Gd<sub>4</sub>PdO<sub>7</sub> [No. 12] | optPBE-vdW | highest spin magnetic moment among all atomic sites: 6.762 Bohr magnetons
rock-salt BaS [Fm-3m], +1.6% biaxial strain in the (111) plane | hybrid DFT (HSE06) | calculated band gap: 3.09 eV [measured: unstrained BaS (rock salt, Fm-3m): band gap 3.8 eV (indirect)]
GaBN<sub>2</sub> [No. 115], uniaxially strained by +2% along [110], zero transverse strain | vdW-DF2 (remark: doubtful: the result may have an error that comes from the set-up or the analysis) | m<sub>h</sub>* (harmonic average over directions): 0.594 mₑ
InSn<sub>2</sub> [No. 139] | vdW-DF3-opt1 | enthalpy of formation: 0.01 eV per atom
BaCa<sub>3</sub>S<sub>4</sub> [No. 65] | BEEF-vdW (remark: doubtful) | average electron effective mass: 0.48 mₑ
YIrAl<sub>6</sub> [No. 123] | DFT (r2SCAN) (remark: without LO-TO splitting) | maximum zone-center phonon frequency (no LO-TO splitting): 437 cm^-1
Rb<sub>2</sub>LiNiF<sub>6</sub> [No. 225], AFM, alternating (111) planes | DFT (PBEsol) | magnetization M: 0.00 μ_B/atom
Ga<sub>2</sub>AlPAs<sub>2</sub> [No. 44], -1% (010) biaxial strain | DFT (PBEsol) (remark: without LO-TO splitting) | maximum zone-center phonon frequency (no LO-TO splitting): 421 cm^-1
NiTi [No. 157], ε_[0001] = -1%, uniaxial | DFT (PBEsol) | calculated band gap: 0.00 eV [measured: unstrained NiTi (phase not stated): band gap 0 eV (metallic, no gap)]
CsRbBa<sub>2</sub>P<sub>2</sub> [No. 115] | hybrid DFT (HSE06) | incompressibility: 23 GPa
HgP<sub>2</sub> [No. 194], +3% (0001) biaxial strain | HSE06+D3 | a: 3.345 Å | c lattice constant: 14.74 Å | crystal density: 6.105 g/cm³ | average distance from each atom to its closest neighbor: 2.627 Å | shortest center-to-vertex distance in the Hg coordination polyhedron: 3.345 Å | maximum distance from Hg to its first-shell neighbors: 3.644 Å
Nb<sub>7</sub>Mo [No. 139] | GFN1-xTB (tight binding) | incompressibility: 112 GPa
Ni<sub>2</sub>CoSn [No. 216] | DFT (PBEsol) | near-Fermi-level density of states (DOS, window half-width ≈ 0.2 eV): 1.452 states/eV per atom | average band velocity magnitude at E<sub>F</sub>: 1.900 10⁵ m/s | near-E<sub>F</sub> spin polarization: -52.16 % | highest spin magnetic moment among all atomic sites: 0.722 Bohr magnetons
TaWMoS<sub>6</sub> [No. 8], +2% (001) biaxial strain | r²SCAN+D3(BJ) | maximum distance from Ta to its first-shell neighbors: 2.454 Å | perpendicular strain ε<sub>⊥</sub> along the (001) normal: -0.612 %
HfSnPtS6 [P312] | r²SCAN+rVV10 | a: 6.204 Å | c lattice constant: 5.967 Å | crystal density: 5.716 g/cm³ | average distance from each atom to its closest neighbor: 2.442 Å
Zn<sub>3</sub>InFeO<sub>6</sub> [No. 160] | DFT (r2SCAN) | highest spin magnetic moment among all atomic sites: 4.118 Bohr magnetons